Simulation summary

TiB2 (P6/mmm), interstitial N, under 1 bar each of NH3 and H2, if no compound forms / r2SCAN+rVV10 on rescaled r2SCAN geometries (remark: not checked against measurements) / log10 of the nitrogen solubility (atoms per host atom) at 100 °C -69.9 / log10 of the nitrogen solubility (atoms per host atom) at 400 °C -38.0 / log10 of the nitrogen solubility (atoms per host atom) at 800 °C -23.0
Si3Ge (P-4m2) with Ti on 6.25% of the Ge sites (7.5×10²⁰ cm⁻³), ordered alloy, periodic array of neutral dopants, at the undoped r2SCAN lattice, no spin-orbit coupling / HSE06 on r2SCAN geometries (remark: not checked against measurements) / avg. energy of the Ti d level in the CB (vs. VBM) 1.74 eV / E_min − E_VBM for the Ti d level in the conduction band 1.16 eV / Ti d-level top in the CB (relative to VBM) 2.31 eV / filling factor of the Ti d level inside the conduction band (CB) 0.0 % / degree of localisation on Ti of the Ti d level in the conduction band 49 %